crystal; functional; remark; effective work function [eV]
Ba3Nb on amorphous HfSiO4; r2SCAN; "a learned potential made the glass; this method failed a lab check: effective work function on HfO₂"; 3.66